DFT results

We ran DFT (r2SCAN) on ordered InGa0.5Al0.5O3 (space group P1) and found that its lattice constant a is 3.196 Å, its lattice constant b is 5.949 Å and its lattice constant c is 6.362 Å.
We ran DFT-LDA on Li2PbGeS3Se (space group Cm) (remark: doubtful: it includes the strain energy of another functional's geometry) and found that its formation energy is -0.9 eV/atom.
We ran PET-OMat-S (machine-learned potential) on PtAuCuIn (space group I-4m2) and found that its lowest optical phonon at the zone centre (negative if imaginary) is 59.45 cm⁻¹.
When HfRuSi (space group Pnma) is calculated with mBEEF, the density of states within about 0.4 eV of the Fermi level is 0.377 states/eV per atom.
We ran r2SCAN+D3(BJ) on the V_Mg (q = 0) defect (4-fold site) in Mg2PdO4 (space group Imma) (56-atom supercell, referenced to the pure elements) and found that its formation energy is 8.8 eV.
When HfNb2N (space group P4/nmm) is calculated with PET-MAD-S 1.6 (machine-learned potential), the bulk modulus is 162 GPa.
We ran v2-sregTM on ScPt6Zn (space group P4/mmm) and found that its density of states within about 0.4 eV of the Fermi level is 0.685 states/eV per atom.
We ran HSE12 on the Ca2GaGeAs (010) surface (space group P2_1/m) (d_slab = 8.3 Å) and found that its electron affinity is 3.5 eV.
When the Mn_Cu defect in Ta2CuAl5 (space group P4/mmm) (on 1 of 4 sublattice sites) is calculated with r2SCAN+rVV10, the density of states within about 0.4 eV of the Fermi level is 0.467 states/eV per atom, the spin polarisation near the Fermi level is 16.42 %, the net spin moment of the cell is 2.538 μB and the largest spin moment on one atom is 3.276 μB.
We ran DFT (PBEsol) on Sn3GeSi2 (space group I-4m2) and found that its theoretical gap between filled and empty levels is 0.118 eV.
When La2Pd6Al (space group R-3m) is calculated with PET-OMat-S (machine-learned potential), the elastic constant C44 is 32.67 GPa, the Poisson's ratio (Hill average) is 0.339, the longitudinal speed of sound in a polycrystal is 4.152 km/s, the transverse speed of sound in a polycrystal is 2.049 km/s and the elastic Debye temperature is 254.7 K.
When the Si_As defect (site 2 of 4) in In6NPAs4 (space group Pm) (on 1 of 8 sublattice sites) is calculated with DFT (PBEsol), the substitution energy is 1.4 eV.
We ran OFR2 on a neutral Mg-on-Sc antisite in MgY2Sc (space group P4mm) (32-atom cell, from the pure elements) (remark: doubtful: it includes the strain energy of another functional's geometry) and found that its formation energy is 0.0 eV.
When the F_N defect (site 1 of 5) in Ta5WCN5 (space group Pm) (on 1 of 10 sublattice sites) is calculated with DFT (r2SCAN), the lattice constant a is 5.236 Å, the lattice constant b is 2.919 Å, the lattice constant c is 9.048 Å, the mean distance from the doped site to its 5 nearest neighbours is 2.276 Å and the change in volume per atom is 1.337 %.
We ran rMS-RPBEl on MoCo3SiGe3 (space group P1) and found that its density of states within about 0.4 eV of the Fermi level is 0.773 states/eV per atom.
We ran DFT (r2SCAN) on the C_i (q = 0) defect in V4C3 (space group Cmmm) (28-atom supercell) and found that its density of states within about 0.4 eV of the Fermi level is 0.521 states/eV per atom.
We ran DFT (PBEsol) on InGa6P7 (space group R3) and found that its elastic constant C44 is 43.68 GPa, its Poisson's ratio (Hill average) is 0.250 and its Vickers hardness (empirical estimate) is 7.427 GPa.
We ran DFT (r2SCAN) on Al2NP (space group Pmc2_1) and found that its hole mass (harmonic mean over directions) is 0.449 m_e.
When the KZrF5 (001) surface (space group Immm) (d_slab = 4.6 Å) is calculated with DFT-LDA, the theoretical band gap is 5.6 eV.
When the Cr_P (q = 0) defect (6-fold site) in MgCr6P4 (space group P-6m2) (33-atom supercell, referenced to the pure elements) is calculated with DFT (PBEsol), the formation energy is 3.5 eV.
We ran DFT (r2SCAN) on the HfZr2C3 (10-10) surface (space group P-3m1) (d_slab = 8.5 Å) and found that its mean distance to the nearest neighbour is 2.189 Å, its distance between the film's outermost nuclei is 7.250 Å and its shortest distance between two atoms is 2.137 Å.
We ran DFT (r2SCAN) on the U2Fe2Sn (100) surface (space group P4/mbm) (d_slab = 10.8 Å) and found that its surface energy is 1.7 J/m2.
When strontium zinc oxide (SrZnO2) (space group P3_121) is calculated with DFT (PBEsol), the lowest optical phonon at the zone centre (negative if imaginary) is 39.09 cm⁻¹.
When Na3CrO4 (space group I-42m) is calculated with r2SCAN+rVV10 (remark: doubtful: it includes the strain energy of another functional's geometry), the formation energy is -2.0 eV/atom.